First-principles data

[DFT (r2SCAN)] Sc2Ba2AsP [#74]: cell volume per atom = 33.1 Å^3/atom
[SG4] intermetallic ZrRuCuZn [#47]: cell volume per atom = 14.8 Å^3/atom
[DFT (r2SCAN)] Fr2PI3Br2 [Cm]: cell volume per atom = 47.3 Å^3/atom
[DFT-PBEsol] LiIrS2 (lithium iridium sulfide) [#166]: cell volume per atom = 15.7 Å^3/atom
[rev-vdW-DF2] SnPtTe3S [#156]: cell volume per atom = 26.9 Å^3/atom
[vdW-DF2] RbMg4Sb3 (rubidium magnesium antimonide) [#123], at 2 GPa: cell volume per atom = 30.8 Å^3/atom
[rigid-ion Morse (force field)] Mg3ZnO4 (magnesium zinc oxide) [#47], +1.2% biaxial strain in the (001) plane: cell volume per atom = 9.6 Å^3/atom
[DFT-PBEsol] As2O2Se [#139]: cell volume per atom = 13.9 Å^3/atom